DFT results

Calculations on an O atom (bonded to 2 Ga and 2 Zn at 1.87 to 2.14 Å) in a-In–Ga–Zn–O with cation ratio In:Ga:Zn = 3:1:2 (defect-free, melt-quenched sample 5) with LAK on r²SCAN geometries (remark: such values missed their lab check; a learned potential made the glass) yield a quadrupole coupling C_Q of ¹⁷O of 3.33 MHz.
With r²SCAN with semicore states, we obtain for an O atom (bonded to 1 In, 1 Ga and 1 Zn at 1.85 to 2.12 Å) in amorphous InGaZnO4 (defect-free, melt-quenched sample 7) (remark: such values missed their lab check; a learned potential made the glass) a quadrupole coupling C_Q of ¹⁷O of 5.20 MHz.
Calculations on an O atom (bonded to 3 Ga; 3.95 Å from the defect) (the lower in coupling of 2 such) at an O vacancy holding one H (charge +1; as H on metal; the missing O was bonded to 4 Ga; nearest metals Ga at 1.8 Å, Ga at 2.1 Å, Ga at 2.2 Å, Ga at 2.3 Å and Ga at 3.4 Å) in amorphous Ga2O3 with r2SCAN (remark: such values missed their lab check; a learned potential made the glass) yield a quadrupole coupling C_Q of ¹⁷O of 6.00 MHz and a field-gradient asymmetry η of 0.39.
With HSE06 on r²SCAN geometries, we obtain for an O atom (bonded to 2 In and 2 Zn; 3.53 Å from the defect) at an O vacancy (charge 0; the missing O was bonded to 1 In and 3 Zn; nearest metals In at 1.5 Å, Zn at 1.7 Å, Zn at 2.4 Å, Zn at 2.4 Å and In at 3.4 Å) in a-In-Zn-O (cation ratio In:Zn = 1:1) (remark: such values missed their lab check; a learned potential made the glass) a quadrupole coupling C_Q of ¹⁷O of 2.57 MHz.
With r2SCAN, we obtain for an O atom (bonded to 3 In and 1 Zn; 3.23 Å from the defect) at interstitial H (charge -1; as H on metal; nearest metals In at 1.8 Å, Zn at 1.8 Å, Ga at 2.8 Å, In at 2.9 Å and Zn at 3.0 Å) in a-In–Ga–Zn–O with cation ratio In:Ga:Zn = 4:2:3 (remark: such values missed their lab check; a learned potential made the glass; usually not the lowest form at this charge) a quadrupole coupling C_Q of ¹⁷O of 1.68 MHz and a field-gradient asymmetry η of 0.45.
With HSE06 on r²SCAN geometries, we obtain for an O atom (bonded to 2 In and 1 Ga at 1.85 to 2.12 Å) in a-In-Ga-O (cation ratio In:Ga = 1:1) (defect-free, melt-quenched sample 3) (remark: such values missed their lab check; a learned potential made the glass) a quadrupole coupling C_Q of ¹⁷O of 6.35 MHz.
With r2SCAN, we obtain for an O atom (bonded to 2 In and 2 Zn; 2.84 Å from the defect) at interstitial H (charge +1; as a hydroxyl; nearest metals Zn at 2.1 Å, Zn at 2.4 Å, In at 2.6 Å, In at 2.7 Å and Zn at 2.7 Å) in a-In-Zn-O (cation ratio In:Zn = 1:3) (remark: such values missed their lab check; a learned potential made the glass; includes a lasting rearrangement of the glass; the sign means little, as η is near 1) a quadrupole coupling C_Q of ¹⁷O of 1.44 MHz and a field-gradient asymmetry η of 0.90.
Calculations on an O atom (bonded to 2 In and 1 Zn; 3.87 Å from the defect) at an O vacancy holding one H (charge -1; as H on metal; the missing O was bonded to 1 In, 1 Ga and 1 Zn; nearest metals In at 1.7 Å, In at 2.0 Å, In at 2.3 Å, Zn at 2.3 Å and Zn at 3.7 Å) in a-In–Ga–Zn–O with cation ratio In:Ga:Zn = 5:1:6 with HSE06 on r²SCAN geometries (remark: such values missed their lab check; a learned potential made the glass; the structure isn't a minimum in HSE06; metals trap two of the electrons, and in HSE06 such forms are almost never as stable as charge +1) yield a quadrupole coupling C_Q of ¹⁷O of 5.60 MHz.